{"formula": "hexagonal Y₂O₂S", "sg": "P3̄m1", "case": "(112̄0) surface, 5.6 Å slab", "xc": "DFT (PBEsol)", "mean distance to the closest neighbouring atom [Å]": 2.289, "slab thickness between the outermost nuclei [Å]": 3.992, "shortest interatomic distance [Å]": 2.129}
{"formula": "orthorhombic Hf1 Te5", "sg": "Cmcm", "case": "2D sheet, 2-layer", "xc": "r2SCAN+D3(BJ)", "mean distance to the closest neighbouring atom [Å]": 2.882, "thickness between the outermost atoms [Å]": 12.72, "average interlayer spacing [Å]": 7.395}
{"formula": "bcc Fe", "sg": "Im-3m", "case": "(110) surface, 3.9 Å film", "xc": "DFT (PBEsol)", "mean distance to the closest neighbouring atom [Å]": 2.388, "slab thickness between the outermost nuclei [Å]": 1.940, "shortest interatomic distance [Å]": 2.388}
{"formula": "wurtzite InAs", "case": "(112̄0) surface, 4.3 Å slab", "xc": "DFT-LDA", "mean distance to the closest neighbouring atom [Å]": 2.551, "slab thickness between the outermost nuclei [Å]": 2.649, "shortest interatomic distance [Å]": 2.551}
{"formula": "orthorhombic Ir1 Ni1 Ru1 Si6", "sg": "Imm2", "case": "(100) surface, 5.8 Å slab", "xc": "DFT (PBEsol)", "mean distance to the closest neighbouring atom [Å]": 2.344, "slab thickness between the outermost nuclei [Å]": 3.979, "shortest interatomic distance [Å]": 2.302}
{"formula": "ε-Ti2N", "sg": "P42/mnm", "case": "(100) surface, 19.8 Å film", "xc": "DFT (PBE)", "mean distance to the closest neighbouring atom [Å]": 2.065, "slab thickness between the outermost nuclei [Å]": 18.84, "shortest interatomic distance [Å]": 1.979}
{"formula": "trigonal C2 Nb1 Si1", "sg": "P3m1", "case": "(112̄0) surface, 6.4 Å slab", "xc": "DFT (PBE)", "mean distance to the closest neighbouring atom [Å]": 1.898, "slab thickness between the outermost nuclei [Å]": 4.948, "shortest interatomic distance [Å]": 1.814}
{"formula": "trigonal Cu1 Te2 Y1", "sg": "P3m1", "case": "(112̄0) surface, 4.3 Å slab", "xc": "DFT (PBEsol)", "mean distance to the closest neighbouring atom [Å]": 2.622, "slab thickness between the outermost nuclei [Å]": 2.914, "shortest interatomic distance [Å]": 2.521}